{"formula": "IrTi7", "sg": "No. 200", "xc": "LAK", "calculated Eg [eV]": 0.0}
{"formula": "ScGa2AlN4", "sg": "P-4m2", "case": "-3% biaxial strain in the (110) plane, other dimensions held", "xc": "PBE0", "calculated minimum vertical band gap [eV]": 4.860}
{"formula": "Al2Mg3O6", "sg": "No. 160", "xc": "r²SCAN", "remark": "doubtful", "average κL at 300 K [W/m·K]": 11.06, "lattice thermal conductivity perpendicular to the c axis at 300 K [W/m·K]": 12.97, "c-axis lattice thermal conductivity at 300 K [W/m·K]": 7.219, "directionally averaged lattice thermal conductivity at 300 K without isotope scattering [W/m·K]": 11.28}
{"formula": "Sc3N2", "sg": "No. 164", "case": "under biaxial strain of +1% in the (0001) plane", "xc": "PBEsol", "remark": "without LO-TO splitting", "highest phonon wavenumber at q = 0 (without LO–TO splitting) [1/cm]": 531}